When NaTlAs<sub>2</sub>O<sub>6</sub> (space group C2/c) is calculated with r²SCAN, the Tl 6s orbital occupancy per atom is 1.8, the band center ε_6s − E<sub>VBM</sub> of occupied Tl states is -2.40 eV, the Tl 6p orbital occupancy per atom is 0.6, the band center ε_6p − E<sub>VBM</sub> of occupied Tl states is -3.55 eV, the As 4s orbital occupancy per atom is 0.6 and the band center ε_4s − E<sub>VBM</sub> of occupied As states is -9.34 eV.

We ran r²SCAN+rVV10 on RbKBa2Br6 (space group R3) and found that its Br 4p orbital occupancy per atom is 5.8 and its band center ε_4p − E<sub>VBM</sub> of occupied Br states is -0.54 eV.